{"compound": "amorphous InGaZnO4 generated with a cooling rate of 3 K/ps", "system": "O atom (bonded to 1 In, 1 Ga and 2 Zn; 3.73 Å from the defect) at an O vacancy holding two H (charge +2; as one H on metal and a hydroxyl; the missing O was bonded to 2 In and 1 Zn; nearest metals In at 2.1 Å, Zn at 2.1 Å, In at 2.2 Å, Ga at 2.9 Å and Zn at 3.4 Å)", "method": "HSE06 on r2SCAN geometries", "remark": "such values missed their lab check; a learned potential made the glass", "¹⁷O quadrupole coupling C_Q (eQV_zz/h) [MHz]": 3.40}